Computed values

Q: What does r2SCAN meta-GGA give for Au9MgK2 (space group Pmmm, No. 47)?
A: The heat of formation is -0.3 eV/atom.

Q: What does r2SCAN+U give for Na2MoO4 (space group Fd-3m)?
A: The bulk modulus K is 60 GPa.

Q: What does HSE06 hybrid DFT give for K2NiF4-type MgRb2F4 (space group I4/mmm, No. 139)?
A: The theoretical band gap E_g is 8.7 eV.

Task: estimate the r2SCAN meta-GGA result for the (0001) Zr9N10 surface (space group P6_3/mmc, No. 194).
Answer: specific surface energy 0.3 J/m²